Calculations on C_i near the SiO2/4H-SiC(1-100) interface (1.1 Å past interface 1 into the amorphous SiO2, for q = +2 bound to 1 C + 1 O, for q = -2 bound to 1 O) with r²SCAN (remark: one site in one model; one charge is only metastable; includes a wider rearrangement of the stack; its rebonding leaves an atom further out short of a bond; the same calculation in HSE06 missed its lab check) yield a transition level above valence band of 4H-SiC (+2/+1) of -0.77 eV and a transition level above valence band of 4H-SiC (-1/-2) of 2.99 eV.